First-principles data

Task: estimate the PBEsol result for ordered SiSe1.5S0.5 (C2, monoclinic).
Answer: hole mass (harmonic mean over directions) 0.889 m_e, shear modulus (Hill average) 16.21 GPa, Young's modulus (Hill average) 39.56 GPa, highest zone-centre vibration of the computed cell 498.4 cm⁻¹, energy of mixing from SiS2 and SiSe2 in the I-42d structure 4.594 meV/atom and Poisson's ratio (Hill average) 0.220

Task: estimate the r²SCAN result for Cu3Sn (P6_3/mmc, hexagonal).
Answer: lowest optical phonon at the zone centre (negative if imaginary) 85.56 cm⁻¹

Task: estimate the SG4 result for Au2InSbSn (P3m1, trigonal).
Answer: volume 23.6 Å³ per atom

Q: What does r²SCAN give for CaZnSn (P63mc) (at 1.5 GPa)?
A: The lowest optical phonon at the zone centre (negative if imaginary) is 93.57 cm⁻¹.

Task: estimate the vdW-DF2 result for AgAuRb2Se2 (P-6m2, hexagonal) (cell parameters taken from Rb2AgAuTe2).
Answer: calculated band gap 0.00 eV

Task: estimate the rev-vdW-DF2 result for Al5Ti2W (Pmm2, orthorhombic).
Answer: volume 15.6 Å³ per atom

Task: estimate the GFN1-xTB (tight binding) result for GeGa2O4 (Ama2).
Answer: lowest optical phonon at the zone centre (negative if imaginary) 35.47 cm⁻¹

Task: estimate the r2SCAN+rVV10 result for MgNiP (I4/mmm, tetragonal).
Answer: energy of formation -0.62 eV per atom

Task: estimate the r2SCAN+D3(BJ) result for Ba2BrInO3 (P4/nmm, tetragonal).
Answer: lowest optical phonon at the zone centre (negative if imaginary) 39.43 cm⁻¹, mean electronic relative permittivity 4.004 and long-wavelength refractive index (mean over directions) 2.001

Q: What does vdW-DF-cx give for Cu2SSeSnTe (P2_1, monoclinic) (remark: doubtful: it includes the strain energy of another functional's geometry)?
A: The energy of mixing from Cu2SnSSe2 and Cu2SnSTe2 in the Cmc21 structure is 3.635 meV/atom.

Q: What does PBEsol give for Mo5Ta (P2/m, monoclinic) (remark: doubtful: it relaxed to a cell whose proportions differ from the given one's by over 8%)?
A: The density of states within about 0.2 eV of the Fermi level is 0.499 states/eV per atom.

Task: estimate the PBEsol result for AgNO3 (P2_12_12, orthorhombic) (remark: without LO-TO splitting).
Answer: top optical phonon 1338 cm⁻¹

Task: estimate the HSE12 result for MoAl (Fd-3m) (remark: without LO-TO splitting).
Answer: top optical phonon 370 cm⁻¹

Q: What does r²SCAN give for HfPdTiZr (P4mm, tetragonal)?
A: The energy of formation is -0.31 eV per atom.

Task: estimate the PBEsol result for Cd3Hg2SeTe4 (R3m) (-0.8% biaxial strain in the (10-10) plane).
Answer: volume 32.8 Å³ per atom

Q: What does r2SCAN+D3(BJ) give for As2Hg3I2 (C2/m, monoclinic) (P = 2 GPa)?
A: The lowest optical phonon at the zone centre (negative if imaginary) is 28.30 cm⁻¹.

Task: estimate the r²SCAN result for CsInSe2 (C2/c, monoclinic).
Answer: volume 38.5 Å³ per atom

Task: estimate the PBEsol result for Ge5Pb3 (Amm2, orthorhombic) (cell parameters taken from Sn3Ge5).
Answer: density of states within about 0.2 eV of the Fermi level 0.176 states/eV per atom

Q: What does PET-MAD-S 1.6 (machine-learned potential) give for AlPbP (P3m1)?
A: The bulk modulus is 56 GPa.

Q: What does HSE06 give for AsB3PSb (Cm, monoclinic) (uniaxial strain ∥ [100]: +1.6%, transverse dimensions constant)?
A: The calculated band gap is 1.23 eV.

Q: What does r2SCAN+SOC give for Al4PdRu3 (Pmmm, orthorhombic)?
A: The energy of formation is -0.84 eV per atom.

Task: estimate the r2SCAN+D3(BJ) result for MgBiSbF12 (P1).
Answer: density 4.872 g/cm³, mean distance to the nearest neighbour 1.936 Å, lattice constant a 5.002 Å, lattice constant b 5.406 Å, lattice constant c 8.648 Å and mean distance from Bi to its 6 nearest neighbours 2.012 Å

Task: estimate the rSCAN result for MgO (Fm-3m, cubic) (uniaxially strained by +2.25% along [111]).
Answer: energy relative to the unstrained cell 5.084 meV/atom and uniaxial stress, positive in tension 7.976 GPa

Q: What does RPA@r2SCAN give for NbRuC (P3m1)?
A: The energy of formation is -0.06 eV per atom.